- fluorite CdF2, (110) surface, 7.5 Å thin film: optB86b-vdW CBM depth below vacuum 4.4 eV [expt.: CdF2 (fluorite, Fm-3m): electron affinity = 4 eV (single crystal, photoemission yield)]
- Si (space group C2/m), (001) surface, 7.9 Å film, hydrogen-capped: PBE CBM depth below vacuum 3.8 eV
- orthorhombic ordered In0.5Ga0.5N (space group Pmc21), (010) surface, 17.5 Å thin film: PBE+D3 CBM depth below vacuum 4.6 eV
- orthorhombic ordered Sn0.5Si0.25Ge0.25 (space group Imm2), (110) surface, H-capped slab of thickness 12.4 Å: PBE CBM depth below vacuum 4.1 eV
- Al4C2Si, slab model of the (11-20) surface, around 7 Å in thickness, indices relative to the ordered structure's axes, outermost Si exchanged for Ge: r2SCAN CBM depth below vacuum 3.8 eV
- rutile-type SiO2, (100) surface, 6.4 Å thin film: PBE0@PBE CBM depth below vacuum 3.3 eV [expt.: SiO2 (amorphous): electron affinity = 0.9 eV (300 K, approximate)]
- monoclinic ordered MoS0.5Se1.5 (space group Cm), nanosheet, 2-layer-thick film: HSE06@PBE (remark: doubtful) CBM depth below vacuum 3.4 eV
- AlN, slab model of the (110) surface, approximately 11 Å thick, with In on the outermost Al sites: HSE06@PBE CBM depth below vacuum 3.9 eV
- trigonal ordered InP0.5Sb0.5 (space group P3m1), (11-20) surface, 4.4 Å thin film: PBE CBM depth below vacuum 3.6 eV
- trigonal Ga3PAsSb (space group P3m1), (11-20) surface, 6.2 Å thin film: PBE CBM depth below vacuum 4.6 eV
- Si3AsP2, nanosheet: LDA (remark: doubtful) CBM depth below vacuum 4.1 eV
- cubic TlI (space group Fm-3m), (001) surface, 14.2 Å thin film: SCAN CBM depth below vacuum 2.9 eV [expt.: TlI (Cmcm): electron affinity = 3 eV]
- monoclinic AgP2SbSe6 (space group C2), nanosheet, 1L nanosheet: LDA CBM depth below vacuum 4.4 eV
- tetragonal rutile SnO2, (100) surface, 9.5 Å thin film: PBEsol CBM depth below vacuum 6.5 eV [expt.: SnO2 (rutile, P42/mnm): electron affinity = 4.5 eV (approximate, from conduction band minimum versus vacuum)]
- trigonal ordered Ga0.5Al0.5As (space group P3m1), (11-20) surface, 10.0 Å thin film: HSE06@PBE CBM depth below vacuum 3.7 eV
- Cd2SnO4, slab model of the (010) surface, approximately 10 Å thick, with Ge on the outermost Cd sites: AM05 CBM depth below vacuum 4.5 eV